When BaSn2Te3 in P-3m1 (P-3m1 order with 17% unlike pairs) is calculated with HSE06, the density is 5.857 g/cm³, the mean nearest-neighbour distance is 3.278 angstrom, the lattice parameter along the a axis is 4.648 angstrom and the lattice constant c is 22.96 angstrom. When orthorhombic PtSiS in Pca2$_1$ is calculated with PBEsol, the formation energy per atom is -0.82 eV atom⁻¹. When YScTi2V2Ir4 in C222 (-4.5% biaxial strain in the (001) plane, other dimensions held) is calculated with HISS, the calculated electronic band gap is 0.00 eV. We ran LAK on monoclinic Y$_4$SnGeSe$_2$ in P2/m and found that its electronic density of states near the Fermi level (within about 0.2 eV) is 0.203 states/eV per atom.